r²SCAN run on Fe2Rh5Pd [I4/mmm] finished: C11 = 413 GPa, C12 = 107 GPa, C13 = 189 GPa, C33 = 330 GPa, C44 = 160 GPa, C66 = 80.6 GPa